First-principles data

cubic Co6Zr2B (Fm-3m) / r2SCAN meta-GGA / nearest-neighbour Co–B distance 1.96 Å / nearest-neighbour Zr–Co distance 2.66 Å
monoclinic GaZn2Sc2 (C2/m) / r2SCAN meta-GGA / nearest-neighbour Zn–Ga distance 2.46 Å / nearest-neighbour Sc–Zn distance 2.84 Å
NaCd2GaS4 (I-42m) / r2SCAN meta-GGA / nearest-neighbour Ga–S distance 2.28 Å / nearest-neighbour Cd–S distance 2.55 Å / nearest-neighbour Na–S distance 2.72 Å
monoclinic UBaTe4 (C2/m) / r2SCAN+rVV10 / first-neighbor distance r(Te–Te) 2.76 Å / nearest-neighbour U–Te distance 3.16 Å / nearest-neighbour Ba–Te distance 3.45 Å
C5H4CdN2O5 (P21/c) / r2SCAN+rVV10 / nearest-neighbour O–H distance 0.97 Å / nearest-neighbour N–H distance 1.04 Å / nearest-neighbour C–H distance 1.08 Å / nearest-neighbour C–O distance 1.25 Å / nearest-neighbour C–N distance 1.32 Å / nearest-neighbour Cd–N distance 2.24 Å
triclinic H2Cl2Br2 (P-1) / r2SCAN+rVV10 / nearest-neighbour H–Cl distance 1.30 Å / first-neighbor distance r(Br–Br) 2.34 Å
triclinic Cu2AgO4 (P-1) / r2SCAN meta-GGA / nearest-neighbour Cu–O distance 1.81 Å / nearest-neighbour Ag–O distance 2.08 Å
tetragonal Ir3RhLa2Ge4 (P-4m2) / r2SCAN meta-GGA / nearest-neighbour Ir–Ge distance 2.47 Å / nearest-neighbour Rh–Ge distance 2.51 Å / nearest-neighbour La–Ir distance 3.26 Å
CCl4-III / r2SCAN+rVV10 / nearest-neighbour C–Cl distance 1.77 Å
rhombohedral UTl6O6 (R-3) / r2SCAN meta-GGA / nearest-neighbour U–O distance 2.10 Å / nearest-neighbour Tl–O distance 2.49 Å
Cs3CaCd2F9 (P-3m1) / r2SCAN meta-GGA / nearest-neighbour Cd–F distance 2.24 Å / nearest-neighbour Ca–F distance 2.25 Å / nearest-neighbour Cs–F distance 3.15 Å
orthorhombic Ir2Ni3Fe3 (Immm) / r2SCAN meta-GGA / nearest-neighbour Fe–Ni distance 2.50 Å / first-neighbor distance r(Ni–Ni) 2.51 Å / nearest-neighbour Fe–Ir distance 2.58 Å
cubic BiPd2Y (Fm-3m) / r2SCAN meta-GGA / nearest-neighbour Pd–Bi distance 2.98 Å / nearest-neighbour Y–Pd distance 2.98 Å
monoclinic NpFr3Cl6 (C2/m) / r2SCAN+rVV10 / nearest-neighbour Np–Cl distance 2.73 Å / nearest-neighbour Fr–Cl distance 3.41 Å
rhombohedral Fe3MnHf2 (R-3m) / r2SCAN meta-GGA / first-neighbor distance r(Fe–Fe) 2.48 Å / nearest-neighbour Mn–Fe distance 2.51 Å / nearest-neighbour Hf–Mn distance 2.91 Å
orthorhombic LaSeO3Cl (Pnma) / r2SCAN meta-GGA / nearest-neighbour Se–O distance 1.68 Å / nearest-neighbour La–O distance 2.35 Å / nearest-neighbour La–Cl distance 2.88 Å